{"compound": "NiAs-type PtSn", "space_group": "P63/mmc", "system": "(11-20) surface", "method": "RPBE", "surface energy [J/m2]": 0.83}
{"compound": "chalcopyrite ZnSnAs2", "space_group": "I-42d", "method": "G0W0@r²SCAN (with r²SCAN's spin-orbit coupling added)", "theoretical least direct gap by G0W0 with spin-orbit coupling [eV]": 0.50, "theoretical excess of the least direct gap over the band gap by G0W0 with spin-orbit coupling [eV]": 0.00}
{"compound": "InNaSe2", "space_group": "R-3m", "system": "(21-34)-oriented surface", "method": "r²SCAN+rVV10", "surface energy [J/m2]": 0.51}
{"compound": "Ni3Fe2(SeO3)6·2H2O", "space_group": "P-1", "method": "r²SCAN+U+rVV10", "formation energy [eV/atom]": -1.13}
{"compound": "AgSrO2", "space_group": "C2/m", "method": "DFT-HSE06", "theoretical band gap [eV]": 1.54}
{"compound": "SrGe2O5", "space_group": "Cmce", "method": "DFT-HSE06", "theoretical least direct gap [eV]": 4.16, "density [g/cm³]": 5.66, "energy above competing phases [meV/atom]": 45}
{"compound": "MoZnN2", "space_group": "P63mc", "system": "compare: mixture", "method": "DFT-PBEsol", "volume in PBEsol [Å³ per atom]": 10.35, "formation energy in PBEsol [eV per atom]": -0.440}
{"compound": "Zr(SO4)2", "space_group": "Pnma", "method": "DFT-r2SCAN", "shear modulus [GPa]": 41, "Young's modulus [GPa]": 106}
{"compound": "Pd9Si2", "space_group": "Pnma", "system": "(100)-oriented surface", "method": "DFT-r2SCAN", "work function [eV]": 4.96}
{"compound": "cubic perovskite TiBaO3", "method": "r²SCAN+U+rVV10", "formation energy [eV/atom]": -3.44, "experiment": "TiBaO3 (P4mm): formation enthalpy = -394.8 kcal/mol"}
{"compound": "Zn8Cu4Ca", "space_group": "I4/mmm", "system": "H_i", "method": "DFT-r2SCAN", "binding energy of one added H atom [eV]": -0.32, "volume that one added H atom takes up [Å³]": 2.4, "change of the cell's net moment with one H atom added [μB]": 0.00}
{"compound": "T2-phase Ta5GeB2", "method": "DFT-r2SCAN", "net magnetic moment [μB/atom]": 0.00}